Simulation summary

monoclinic IrSeBr in C2/m, monoclinic, start: r²SCAN
functional: G0W0 from r2SCAN
least direct gap by G0W0 from r2SCAN: 1.66 eV
excess of the least direct gap over the band gap by G0W0 from r2SCAN: 0.02 eV

orthorhombic CsNiCrF₆ in Imma, orthorhombic
functional: r²SCAN
density: 4.37 g/cm³
energy above competing phases: -29 meV/atom
cohesive energy: 4.45 eV/atom

LiCo2Pd4Cu in R-3m
functional: r²SCAN
magnetic moment: 0.63 μB per atom

triclinic PdSiBr₇ in P1̄, triclinic
functional: r2SCAN+rVV10
density: 4.05 g/cm³
energy above competing phases: 29 meV/atom
cohesive energy: 2.80 eV/atom

tetragonal ZnNi₂O₄ in I4₁/amd, tetragonal
functional: PBE
density: 5.78 g/cm³
energy above competing phases: -6 meV/atom
cohesive energy: 4.27 eV/atom
states at Fermi level: 0.43 per eV per atom

monoclinic SrPbP₂Se₆ in Pc, monoclinic
functional: r2SCAN+rVV10
magnetic moment: 0.00 μB per atom

LiAgAl2S4 in Pc
functional: r2SCAN+rVV10
density: 3.03 g/cm³
energy above competing phases: 1 meV/atom
cohesive energy: 4.26 eV/atom

trigonal GdB₉ in P3̄m1, trigonal
functional: r²SCAN
bulk modulus: 156 GPa

trigonal SrCa₂F₆ in P3̄m1, trigonal
functional: r2SCAN0
computed least direct gap: 10.59 eV
density: 3.67 g/cm³
energy above competing phases: 13 meV/atom

triclinic Li₂V₃O₇ in P1, triclinic
functional: r²SCAN
computed band gap: 0.61 eV

Cs9Mn2Te4Cl5 in I4/mmm
functional: r2SCAN+rVV10
computed least direct gap: 2.66 eV

trigonal MoSiN₂S in P3m1, trigonal
functional: HSE06
computed band gap: 2.55 eV

rhombohedral La₂SeCl₂F₂ in R3̄m, rhombohedral
functional: r2SCAN+rVV10
formation energy: -3.39 eV per atom

hexagonal KTiCl₃ in P6₃/mmc, hexagonal
functional: rev-vdW-DF2
computed band gap: 0.00 eV

hexagonal Sc₂PtC in P6₃/mmc, hexagonal
functional: r²SCAN
formation energy: -0.82 eV per atom

Sn5Sb2Te8 in P-3m1
functional: HSE06
computed least direct gap: 0.31 eV

trigonal Na₂OsF₆ in P3̄1m, trigonal
functional: r2SCAN+rVV10
magnetic moment: 0.22 μB per atom

rhombohedral Bi₂Ge₂AsTe₅ in R3̄m, rhombohedral
functional: r2SCAN+D4
formation energy: -0.10 eV per atom

cubic Mg₃NiO₄ in Pm3̄m, cubic
functional: r2SCAN+rVV10
magnetic moment: 0.00 μB per atom

monoclinic Hf₃Ta₂O₁₁ in P2₁/c, monoclinic
functional: HSE06
formation energy: -3.30 eV per atom

tetragonal Li₂Mg₄NiMnO₈ in I4/mmm, tetragonal
functional: r2SCAN+rVV10
density: 4.26 g/cm³
energy above competing phases: 110 meV/atom
cohesive energy: 5.03 eV/atom

cubic NaTl₃F₆ in Fm3̄m, cubic
functional: r²SCAN
volume: 16.9 Å³ per atom

tetragonal Cs₂HgGeTe₄ in I4̄2m, tetragonal
functional: r2SCAN+rVV10
density: 5.76 g/cm³
cohesive energy: 2.71 eV/atom

rhombohedral CrMoCl₆ in R3, rhombohedral
functional: HSE06
computed band gap: 2.61 eV